Crystal & System & Theory & Remark & ΔE_B(Ga 2p3/2) relative to the substrate line [eV] \\
\hline
clean β-Ga2O3(010) surface & surface Ga atom (bonded to 5 O; 1.7 Å below the adsorbate-free surface's top heavy atom) beside reacted SiF4 (split into F3Si (on Ga and O) and F (on Ga)), θ = 0.73 nm⁻² & HSE06 ΔSCF on r²SCAN+rVV10 geometries & its lab check passed, but had no case like this; the surface is metastable, as it has a lower form; other products may be lower & 0.81 \\